[SOGGA] ruthenium titanium tantalum oxide (RuTiTaO6) (P4_2nm, No. 102): ΔEf = -2.34 eV per atom
[r2SCAN] Cd3Sn2S3Se2 (R3m, No. 160): ΔEf = -0.51 eV per atom